zircon (ZrSiO₄), point defect V(Si), charge -1, spin 1/2, about C1 symmetry, nucleus: Zr with 8 O at 1.98 to 2.39 Å, 3.21 Å from the atom with the most spin by PBEsol on HSE06 geometries (remark: the state is in doubt; the isotropic part is numerically unsure by about 3 MHz; the isotropic part lacks core polarization) -> isotropic ⁹¹Zr HFCC 3.41 MHz
monoclinic ZrO₂ (No. 14), point defect As(O), charge 0, spin 1/2, on the O site with 3 Zr at a mean 2.09 Å, about C1 symmetry, nucleus: Zr with 6 O at 2.03 to 2.27 Å and 1 As at 2.83 Å, 2.83 Å from the atom with the most spin by HSE06 (remark: this charge is never the stable one; the isotropic part is numerically unsure by about 3 MHz; the isotropic part lacks core polarization) -> isotropic ⁹¹Zr HFCC -14.9 MHz